First-principles data

crystal & system & method & remark & result \\
\hline
amorphous Al40O60 & hafnium at the aluminum position (Hf_{Al}), arithmetic mean over sites & HSE06 & this method failed its lab check; a learned potential made the glass & (+/0) donor level above the valence band 5.02 eV; (+/0) donor level below the conduction band 0.44 eV; (0/−) acceptor level above the valence band 4.79 eV; (0/−) acceptor level below the conduction band 0.67 eV; (+/−) transition level above the valence band 4.91 eV; (+/−) transition level below the conduction band 0.56 eV \\
amorphous Hf60Al20Zr20 oxide & - & r2SCAN & a learned potential made the glass & static relative permittivity εr 19.154 \\
amorphous SiO2 & - & r²SCAN+rVV10 & a learned potential made the glass & amorphous limit of thermal conductivity (Cahill–Pohl) at 300 K 1.1 W m⁻¹ K⁻¹; Cahill–Pohl κ_min in the high-temperature limit 1.3 W m⁻¹ K⁻¹; longitudinal sound velocity vl 6.22 km s⁻¹; shear sound velocity 3.72 km s⁻¹ \\
amorphous Ta2O5-Bi2O3 (molar ratio 83:17) & - & r²SCAN with HSE06's shift & a learned potential made the glass & theoretical E_Tauc 4.513 eV; refractive index n at λ = 633 nm 2.147 \\